Calculated properties

GaInF₆ (#148) was studied in r²SCAN, where its mean surface energy of the equilibrium morphology equals 0.83 J/m2, its Wulff area fraction of the main facet family equals 28 %, its ECS flatness equals 1, its elongation of the equilibrium crystal habit equals 1.02, its ECS sphericity equals 0.95 and its E_form (5 nm NP) equals -2.775 eV atom⁻¹. Nd₄SrS₅F₄ (#129) was studied in r²SCAN, where its mean surface energy of the equilibrium morphology equals 0.55 J/m2, its Wulff area fraction of the main facet family equals 52 %, its ECS flatness equals 2.32, its elongation of the equilibrium crystal habit equals 1, its ECS sphericity equals 0.79 and its E_form (5 nm NP) equals -3.092 eV atom⁻¹. CuNdO₂ (#194) was studied in r²SCAN, where its mean surface energy of the equilibrium morphology equals 0.89 J/m2, its ECS flatness equals 1, its elongation of the equilibrium crystal habit equals 1.93 and its E_form (5 nm NP) equals -2.310 eV atom⁻¹. DyVO4 (I41/amd) was studied in PBEsol, where its mean surface energy of the equilibrium morphology equals 0.71 J/m2, its Wulff area fraction of the main facet family equals 67 %, its ECS flatness equals 1, its elongation of the equilibrium crystal habit equals 1.84, its ECS sphericity equals 0.83 and its E_form (5 nm NP) equals -3.019 eV atom⁻¹. Y2O2Te (P-3m1) was studied in r²SCAN, where its mean surface energy of the equilibrium morphology equals 0.50 J/m2, its Wulff area fraction of the main facet family equals 96 %, its ECS flatness equals 1, its elongation of the equilibrium crystal habit equals 1.47, its ECS sphericity equals 0.79 and its E_form (5 nm NP) equals -3.078 eV atom⁻¹. Within r²SCAN, Er2Ni2I (P63/mmc) is found to have a mean surface energy of the equilibrium morphology of 0.64 J/m2, a Wulff area fraction of the main facet family of 58 %, an ECS flatness of 3.01, an elongation of the equilibrium crystal habit of 1, an ECS sphericity of 0.77 and an E_form (5 nm NP) of -0.603 eV atom⁻¹. Ti₂LaKO₆ (#63) was studied in r²SCAN, where its mean surface energy of the equilibrium morphology equals 0.46 J/m2, its Wulff area fraction of the main facet family equals 69 %, its ECS flatness equals 4.06, its elongation of the equilibrium crystal habit equals 1.08, its ECS sphericity equals 0.65 and its E_form (5 nm NP) equals -3.237 eV atom⁻¹. Within r²SCAN, double perovskite MgBa₂TeO₆ is found to have a mean surface energy of the equilibrium morphology of 1.25 J/m2, an ECS flatness of 1, an elongation of the equilibrium crystal habit of 1, an ECS sphericity of 0.97 and an E_form (5 nm NP) of -2.390 eV atom⁻¹.